{"compound": "rhombohedral AgYS2", "space_group": "R-3m", "method": "r²SCAN", "electronic permittivity": 6.88}